An O atom (of a hydroxyl; neighbours In at 2.22 Å (which has 5 O), In at 2.25 Å (6 O), In at 2.30 Å (5 O); H at 0.969 Å; 0.97 Å from the defect) at interstitial H (charge +1; as a hydroxyl; nearest metals In at 2.6 Å, In at 2.7 Å, In at 2.7 Å, Zn at 2.7 Å and Zn at 3.6 Å) in a-InGaZnO4 (low density, 5.24 g/cc) (1 eV broadening, energy scale calibrated to ZnO's measured peak) was studied in r2SCAN with a full core hole (remark: such values missed their lab check; a learned potential made the glass), where its O K-edge absorption threshold (taken at a cross-section of 0.25 Mb) equals 533.42 eV, its centre of gravity of the oxygen K-edge X-ray absorption spectrum over 528–548 eV equals 539.21 eV, its 1st peak energy in O K-XANES (of 2 peaks) equals 535.2 eV and its hν at the 2nd of 2 O K-edge absorption maxima equals 539.8 eV.